Within DFT (LDA), the (0 0 1) PdIn surface in P213, #198 (7.8 Å thick film) (remark: doubtful) is found to have a DOS within ~0.2 eV of EF of 0.305 states/eV per atom.
Within DFT-PBEsol, Sr4RhAg in C2/c is found to have a heat of formation of -0.2 eV per atom.
Within MACE-MPA-0 (machine-learned potential), a neutral In vacancy in La2ZnIn in P4/mmm (32-atom cell, from the pure elements) is found to have a defect formation enthalpy ΔHf of 1.6 eV.
Ta substituting for W in WIr3 in Pm-3m (1 in 8) was studied in vdW-DF3-opt2 (remark: doubtful: it includes the strain energy of another functional's geometry), where its ΔE_sub equals -1.7 eV.
SnGaF5 in C2/c, #15 was studied in DFT-r2SCAN, where its calculated largest energy gap near the Fermi level equals 4.181 eV and its calculated energy separation between the highest filled and lowest empty states equals 4.181 eV.
Phosphorus on the sulfur site (P_S) (site 2 of 2) in Zr3S2Se4 in P3m1, #156 (doped with 25% phosphorus) was studied in DFT (LDA) (remark: doubtful), where its total spin magnetic moment of the cell equals 0.100 μ_B and its highest spin magnetic moment among all atomic sites equals 0.020 μ_B.
Within DFT-r2SCAN, the (1 1 0) RuFeIr4 surface in Pmmm, #47 (8.7 Å thick film) is found to have a DOS within ~0.2 eV of EF of 1.065 states/eV per atom, a spin polarisation near the Fermi level of -7.40 % and a highest spin magnetic moment among all atomic sites of 3.162 μ_B.
A neutral palladium-on-copper antisite defect (Pd_Cu) in Y4Pd3Cu in Pmm2, #25 (32 atoms/cell) was studied in DFT-HSE06, where its DOS within ~0.4 eV of EF equals 0.549 states/eV per atom.
The (100) surface of ScSeS in P21 (7.4 Å film) was studied in WC (remark: doubtful: the cells may differ in a second way, such as a distortion that only some of them made, so their differences needn't come from the stated change), where its calculated Eg^dir equals 1.389 eV.
Within r2SCANh, Sr3SiO5 in I4/mcm, #140 is found to have a calculated largest energy gap near the Fermi level of 5.444 eV and a calculated energy separation between the highest filled and lowest empty states of 5.444 eV.
Copper on the magnesium site (Cu_Mg) in antiperovskite MgCo3C (doped with 12.5% copper) was studied in DFT-r2SCAN (remark: doubtful: the cells may be in different spin or electronic states, so their differences needn't come from the stated change), where its DOS within ~0.4 eV of EF equals 0.740 states/eV per atom, its spin polarisation near the Fermi level equals -43.68 %, its total spin magnetic moment of the cell equals 28.92 μ_B and its highest spin magnetic moment among all atomic sites equals 1.390 μ_B.
Within LAK, NaLiRu2O4 in Fdd2, #43 is found to have a calculated band-gap energy of 0.0 eV.